First-principles data

rhenium (space group P63/mmc, hexagonal), O diffusing interstitially by r2SCAN meta-GGA (remark: this method missed its lab check on diffusivities; reaching this path from the most stable site may cost more) → diffusion barrier along [001] without ZPE correction 1.24 eV, [001] migration barrier ΔE_mig including zero-point vibrational energy (ZPVE) 1.20 eV
cobalt (space group P63/mmc, hexagonal), He diffusing interstitially, FM by RPBE (remark: not checked against measurements) → diffusion barrier along [001] without ZPE correction 0.06 eV, [001] migration barrier ΔE_mig including zero-point vibrational energy (ZPVE) 0.01 eV